Computed values

When Mo(CH2CHCH2)Cp(CO)2 adsorbed on Mo(110) precovered with 1.1 (Cp) per nm² (slab area 1.75 × 10⁻¹⁴ cm² per cell) is calculated with rev-vdW-DF2 (remark: it may split as it lands), the shortest bond from adsorbate Mo to surface Mo is 2.63 Å, the shortest bond from adsorbate C to surface Mo is 2.09 Å, the shortest bond from adsorbate H to surface Mo is 2.07 Å, the shortest bond from adsorbate O to surface Mo is 2.08 Å, the C-H bond length within the adsorbate is 1.16 Å and the longest Mo-C bond length within the adsorbate is 2.62 Å.